P at the Σ11 (332)[1-10] symmetric tilt grain boundary in fcc Cu, 0.83 solute atoms per nm² by r²SCAN (remark: this method missed its lab check) → strongest-binding-site segregation energy, relative to the most stable site in bulk Cu (negative if bound) -0.57 eV